SevenNet-l3i5 (machine-learned potential) predicts that TaMnRh$_2$ (P4/mmm) (remark: doubtful: it relaxed to a cell whose proportions differ from the given one's by over 8%; without LO-TO splitting) has a maximum zone-center phonon frequency (no LO-TO splitting) of 301 cm⁻¹.
DFT (LDA) predicts that CsGa$_6$ (Pm$\bar{3}$m) (remark: without LO-TO splitting) has a maximum zone-center phonon frequency (no LO-TO splitting) of 367 cm⁻¹.
r²SCAN+D3(BJ) gives C$_{13}$H$_{16}$Ru (P$\bar{1}$) (remark: without LO-TO splitting) a maximum zone-center phonon frequency (no LO-TO splitting) of 3198 cm⁻¹.
EAM (force field) gives gamma-TiAl (P4/mmm) (+2.25% uniaxial strain along [110], other dimensions held) (remark: without LO-TO splitting) a maximum zone-center phonon frequency (no LO-TO splitting) of 277 cm⁻¹.
SevenNet-0 (machine-learned potential) predicts that W2Co2Ni3 (Cmmm) (remark: without LO-TO splitting) has a maximum zone-center phonon frequency (no LO-TO splitting) of 323 cm⁻¹.
PET-MAD-S 1.6+D3(BJ) (machine-learned potential) predicts that BaLuLiS$_2$Te (Cmcm) (remark: without LO-TO splitting) has a maximum zone-center phonon frequency (no LO-TO splitting) of 426 cm⁻¹.
rigid-ion Morse (force field) gives titanium orthosilicate (Cmmm) (remark: without LO-TO splitting) a maximum zone-center phonon frequency (no LO-TO splitting) of 953 cm⁻¹.
PET-OMat-S (machine-learned potential) gives Pb$_2$Si$_{11}$C (Imm2) (remark: without LO-TO splitting) a maximum zone-center phonon frequency (no LO-TO splitting) of 505 cm⁻¹.